Simulation summary

Q: What does DFT-r2SCAN give for hexagonal titanium ruthenium arsenide Ti6RuAs2 (space group P-62m)?
A: The wavelength of the reflectance dip is 470 nm and the R_min at the reflectivity dip is 47 %.

Task: estimate the DFT-r2SCAN result for trigonal intermetallic Sc3PtCu2 (space group P-3m1).
Answer: wavelength of the reflectance dip 450 nm and R_min at the reflectivity dip 25 %